Calculated properties

1. amorphous 38.9In2O3–33.3SnO2–27.8ZnO (mol%): r²SCAN+rVV10 (remark: a learned potential made the glass; this method failed its lab check; its conductivities tend to be low) Allen–Feldman κ at 100 K 0.454 W m-1 K-1, Allen–Feldman κ at 150 K 0.597 W m-1 K-1, Allen–Feldman κ at 200 K 0.696 W m-1 K-1, Allen–Feldman κ at 250 K 0.764 W m-1 K-1, Allen–Feldman κ at 400 K 0.866 W m-1 K-1, Allen–Feldman κ at 500 K 0.896 W m-1 K-1
2. a-As20Ge20Se33Te27: r²SCAN+rVV10 (remark: a learned potential made the glass; this method failed its lab check; its conductivities tend to be low) Allen–Feldman κ at 100 K 0.125 W m-1 K-1, Allen–Feldman κ at 150 K 0.132 W m-1 K-1, Allen–Feldman κ at 200 K 0.135 W m-1 K-1, Allen–Feldman κ at 250 K 0.136 W m-1 K-1, Allen–Feldman κ at 400 K 0.137 W m-1 K-1, Allen–Feldman κ at 500 K 0.138 W m-1 K-1
3. a-C56B44 (2.977 g/cm3): r²SCAN+rVV10 (remark: a learned potential made the glass; the glass is under strong stress; this method failed its lab check; its conductivities tend to be low) Allen–Feldman κ at 600 K 3.02 W m-1 K-1
4. amorphous Sb39Ge8Te53: r²SCAN+rVV10 (remark: a learned potential made the glass; this method failed its lab check; its conductivities tend to be low) Allen–Feldman κ at 100 K 0.150 W m-1 K-1, Allen–Feldman κ at 150 K 0.156 W m-1 K-1, Allen–Feldman κ at 200 K 0.158 W m-1 K-1, Allen–Feldman κ at 250 K 0.159 W m-1 K-1, Allen–Feldman κ at 400 K 0.161 W m-1 K-1, Allen–Feldman κ at 500 K 0.161 W m-1 K-1